Computed values

Task: estimate the r2SCAN meta-GGA result for the (101) surface of Sr3Al2As4 [C2/c].
Answer: ionization potential 4.00 eV